Calculated properties

When BeTe (F-43m, #216) (shear plane (111), shear direction [1-10], remaining stresses zero) is calculated with RPBE (remark: the same calculation in r2SCAN missed its lab check), the τ_ideal (true shear stress, first peak) is 7.27 GPa. When CoSi2 (Fm-3m) (fluorite-type structure, in shear on (111) along [11-2], other stresses relaxed) is calculated with PBEsol (remark: the same calculation in r2SCAN missed its lab check; in r2SCAN an instability sets in before the peak), the τ_ideal (true shear stress, first peak) is 21.0 GPa. We ran PBEsol on TaN (P-62m, #189) (ε-phase, shear system (11-20)[0001], fully relaxed except for the applied shear stress) (remark: the same calculation in r2SCAN missed its lab check) and found that its τ_ideal (true shear stress, first peak) is 26.7 GPa. We ran RPBE on Co (P63/mmc, #194) (constant hydrostatic P = −2 GPa, (0001)[1-100] shear, other σ_ij relaxed, stress and strain referenced to the state under P alone) (remark: not checked against measurements) and found that its τ_ideal (true shear stress, first peak) is 5.17 GPa and its engineering shear strain γ_m corresponding to the stress maximum is 8.8 %. We ran RPBE on an ordered alloy with Ti on 1 of 16 Ge sites in Ge (Fd-3m) (neutral Ge15Ti cell of symmetry F-43m, in shear on (111) along [11-2], other stresses relaxed) (remark: not checked against measurements; earlier instabilities weren't tested) and found that its τ_ideal (true shear stress, first peak) is 3.67 GPa, its engineering shear strain γ_m corresponding to the stress maximum is 20.4 % and its relative change in theoretical shear strength compared with the undoped material is -25.7 %. When an ordered alloy with B on 1 of 4 Al sites in AlN (P63mc) (wurtzite structure, neutral Al3BN4 cell of symmetry Cm, B fills whole (0001) planes, in shear on (10-10) along [-12-10], other stresses relaxed) is calculated with PBEsol (remark: not checked against measurements; the cell distorts with no load, and only one orientation of that was followed; B has broken a bond, so the cell is no longer wurtzite; earlier instabilities weren't tested), the τ_ideal (true shear stress, first peak) is 10.1 GPa, the engineering shear strain γ_m corresponding to the stress maximum is 19.2 % and the relative change in theoretical shear strength compared with the undoped material is -39.6 %. When AlNi (Pm-3m, #221) (shear plane (112), shear direction [11-1], remaining stresses zero) is calculated with RPBE (remark: the same calculation in r2SCAN missed its lab check; in r2SCAN an instability sets in before the peak), the τ_ideal (true shear stress, first peak) is 14.3 GPa. We ran RPBE on AuSn (P63/mmc) (NiAs-type structure, in shear on (10-10) along [-12-10], other stresses relaxed) (remark: the same calculation in r2SCAN missed its lab check; the structure may change to another form before the highest stress; in r2SCAN an instability sets in before the peak) and found that its τ_ideal (true shear stress, first peak) is 2.24 GPa. We ran r2SCAN on Al3Ta (I4/mmm, #139) (D0₂₂, (110)[1-11] shear, other stress components relaxed) (remark: this method missed its lab check; in r2SCAN an instability sets in before the peak) and found that its τ_ideal (true shear stress, first peak) is 15.5 GPa and its theoretical strength as a fraction of the shear modulus (τ_th/μ) is 0.147. When SnCu3 (Pmmn, #59) (D0a with b < c < a, relaxed shear, slip plane (010), shear direction [001]) is calculated with RPBE (remark: the same calculation in r2SCAN missed its lab check), the τ_ideal (true shear stress, first peak) is 3.76 GPa. We ran r2SCAN on ZrSi2 (Cmcm, #63) (C49 (axes c < a < b), (010)-plane shear along [100], relaxed shear with all other stresses zero) (remark: this method missed its lab check) and found that its τ_ideal (true shear stress, first peak) is 15.5 GPa and its theoretical strength as a fraction of the shear modulus (τ_th/μ) is 0.133. When ZrO2 (Pca21, #29) (polar orthorhombic phase (b < c < a), resolved shear on (110) in [001], other stresses zero) is calculated with HSE06 on r²SCAN geometries (remark: the same calculation in r2SCAN missed its lab check; the functionals may not fail in the same way), the theoretical shear strength estimated at the r2SCAN peak-stress strain is 5.40 GPa. We ran RPBE on Ru (Fm-3m, #225) ((111)[11-2] shear with a fixed superimposed hydrostatic pressure of 8 GPa, other stresses relaxed to their hydrostatic values, stress and strain in excess of the hydrostatic preload) (remark: not checked against measurements; in r2SCAN an instability sets in before the peak) and found that its τ_ideal (true shear stress, first peak) is 23.0 GPa and its engineering shear strain γ_m corresponding to the stress maximum is 21 %. When CdTe (F-43m, #216) (shear plane (111), shear direction [-1-12], remaining stresses zero) is calculated with PBEsol (remark: the same calculation in r2SCAN missed its lab check; in r2SCAN an instability sets in before the peak), the τ_ideal (true shear stress, first peak) is 4.25 GPa. When NiGe (Pnma, #62) (MnP-type phase, lattice parameters b < a < c, shear deformation in the (010)[001] system with relaxation of the other stresses) is calculated with r2SCAN (remark: this method missed its lab check), the τ_ideal (true shear stress, first peak) is 5.14 GPa and the theoretical strength as a fraction of the shear modulus (τ_th/μ) is 0.062. When TaC (Fm-3m) (in shear on (110) along [1-10], other stresses relaxed) is calculated with RPBE (remark: the same calculation in r2SCAN missed its lab check; in r2SCAN an instability sets in before the peak), the τ_ideal (true shear stress, first peak) is 34.8 GPa. We ran r2SCAN on Ti2N (P42/mnm, #136) (anti-rutile-type structure, in shear on (010) along [001], other stresses relaxed) (remark: this method missed its lab check) and found that its τ_ideal (true shear stress, first peak) is 21.9 GPa and its theoretical strength as a fraction of the shear modulus (τ_th/μ) is 0.143. When TiSi2 (Cmcm, #63) (C49 structure, axes a < c < b, shear on (001) along [100], all other stresses relaxed) is calculated with r2SCAN (remark: this method missed its lab check; in r2SCAN an instability sets in before the peak), the τ_ideal (true shear stress, first peak) is 18.4 GPa and the theoretical strength as a fraction of the shear modulus (τ_th/μ) is 0.130. When BaTiO3 (P4mm) (tetragonal perovskite structure, in shear on (010) along [101], other stresses relaxed) is calculated with PBEsol (remark: the same calculation in r2SCAN missed its lab check; in r2SCAN the structure is unstable, or nearly so, even before it's strained; the structure may change to another form before the highest stress; the functionals may not fail in the same way; earlier instabilities weren't tested), the τ_ideal (true shear stress, first peak) is 10.6 GPa. When GaSb (F-43m) (in shear on (111) along [1-10], other stresses relaxed) is calculated with PBEsol (remark: the same calculation in r2SCAN missed its lab check), the τ_ideal (true shear stress, first peak) is 3.72 GPa.